Simulation summary

compound, symmetry, system, theory, remark, result
Mg3CdSb8, No. 21, temperature: 300, "Boltzmann equation in PET-MAD, on a structure that the potential relaxed and DFT didn't", -, "largest eigenvalue of the κl tensor at 300 K (MLIP + BTE) 2.32 W/m·K; lowest directional lattice thermal conductivity at 300 K from the Boltzmann transport equation with a machine-learning interatomic potential 1.84 W/m·K; lattice thermal conductivity anisotropy ratio κ_max/κ_min at 300 K (BTE, machine-learned potential) 1.27; average isotopically pure lattice thermal conductivity at 300 K (BTE, machine-learning potential) 2.06 W/m·K; mean ratio of phonon linewidth to phonon frequency at 300 K from the Boltzmann equation with MLIP force constants 1.33 %; coherence fraction κC/κL at 300 K (MLIP, BTE) 3.52 %"
Ti5FeOs2O, No. 123, -, r2SCAN, -, atomic volume 13.5 A^3/atom
Na5Cd12In12, No. 217, -, r2SCAN, -, bulk elastic modulus 40 GPa
C5H8ON2F4(1 1 1) slab, No. 15, -, r2SCAN+rVV10, -, γ_surf 0.13 J/m^2
TiSn2O4, P42/mbc, -, r2SCAN+rVV10, -, magnetic moment per atom 0.00 μB/atom
PtPSCl, No. 7, -, "Meep, on r2SCAN with the gap of HSE06", -, polarization extinction ratio (PER) of the wire grid at 248 nm 39.7 dB; wire-grid transmittance T at λ = 248 nm 43 %
HfOS, No. 129, -, HSE06, -, magnetic moment per atom 0.00 μB/atom
ZrTiO4, No. 13, -, r2SCAN, -, atomic volume 10.6 A^3/atom
MgAlBiTe, No. 160, -, G0W0 with spin-orbit coupling, -, calculated Eg 0.77 eV
TiNb3Zn, No. 107, spin-orbit: if heavy, r2SCAN with the coupling to phonons, -, "linear specific heat coefficient γel (r2SCAN, incl. any SOC correction) 31.05 mJ/(mol K²)"
GeSe, No. 36, -, "HSE06, on the structure from r2SCAN+D4", -, high-frequency dielectric constant (HSE06) 21.12
Zr3Te4, No. 160, -, r2SCAN+rVV10, -, maximum local moment m_max 0.36 μB; spontaneous magnetization 0.00 T; unsigned degree of spin polarisation at EF 0.00 %; energy change from FM to the most stable non-FM ordering -4 meV per magnetic atom
ReAlSi, No. 107, -, DD-r2SCANH with spin-orbit coupling, -, "DD-r²SCANH direct–fundamental gap difference Eg,dir − Eg 0.48 eV"
InMo3Re3Se8, R3, -, r2SCAN+rVV10, -, E_f -0.52 eV atom⁻¹
EuTa2WS6, No. 38, -, HSE06, -, calculated Eg 0.26 eV
TiWO5, No. 2, -, r2SCAN+U, -, volumetric mass density 6.60 g/cm³; E_hull (compound itself excluded from the hull) 30 meV/atom
KCr3S3, No. 69, -, r2SCAN, -, calculated Eg 0.00 eV
CsLuHgTe3, Cmcm, -, HSEsol, -, calculated Eg 1.61 eV
Tb4ZrAl15, No. 166, -, r2SCAN, -, E_f -0.46 eV atom⁻¹
ZnIn2GeN4, I-42m, -, r2SCAN, without LO-TO splitting, highest optical phonon frequency at Γ 698 cm-1
K5Li2Te2, No. 129, -, r2SCAN, -, volumetric mass density 1.90 g/cm³; E_hull (compound itself excluded from the hull) 16 meV/atom; cohesive energy per atom 2.16 eV atom⁻¹; total density of states (TDOS) at EF 0.28 per eV per atom
K2Na6PdGa, P4/nmm, -, r2SCAN, -, width of the photon-energy range with indefinite permittivity 0.00 eV; chroma C* 4; lightness L* 92; redness (a*) 0.00; CIELAB yellow-blue coordinate b* 4; lowest plasma energy ħω_p over all polarisations 3.64 eV
NbWReS6, No. 11, -, r2SCAN, -, magnetic moment per atom 0.00 μB/atom
NiPt2In6, No. 139, -, r2SCAN, -, average interband ε2 from 800 to 2500 nm 21.3; mean absorption cross section per unit volume of a small sphere in water at wavelengths from 700 to 1350 nm 3.2 μm² per μm³; mean absorption cross section per unit volume of a small sphere in water at wavelengths from 400 to 700 nm 20.7 μm² per μm³
Bi4Se5S, C2/m, -, r2SCAN+rVV10, -, shear modulus G 20 GPa; Young's modulus E 51 GPa
FeN, No. 186, -, r2SCAN, -, E_f -0.12 eV atom⁻¹
NaInTe2, I4/mcm, -, r2SCAN+rVV10, -, magnetic moment per atom 0.00 μB/atom
NaCuAl2Te4, No. 12, -, DD-RSH-CAM with spin-orbit coupling, -, calculated Eg 2.20 eV
BiGeTe2, No. 166, start: PBEsol, G0W0 from PBEsol, -, inelastic lifetime τ of 2 eV electrons from PBEsol-based G0W0 5.3 fs; electron inelastic mean free path at 2 eV (G0W0 on top of PBEsol) 4.7 nm; inelastic lifetime τ of 2 eV holes from PBEsol-based G0W0 13.7 fs; hole IMFP at 2 eV from PBEsol-based G0W0 12.0 nm; electron inelastic mean free path at 5 eV (G0W0 on top of PBEsol) 2.2 nm
Ti5Ge2N8, No. 166, -, r2SCAN, -, second-highest principal plasma energy divided by the highest 1; solar-weighted absorptance of a planar surface 58 %; luminous transmittance in daylight (10 nm film) 52 %; quasi-static Q_LSPR (−ε1/ε2) at 800 nm 0.00; 800 nm reflectivity 46 %; difference in %R between polarizations (λ = 800 nm) 20 points
InV2O6, No. 2, -, r2SCAN+U, -, E_f -2.26 eV atom⁻¹
NbSi2N4, No. 194, -, r2SCAN, -, shear modulus G 79 GPa; Young's modulus E 190 GPa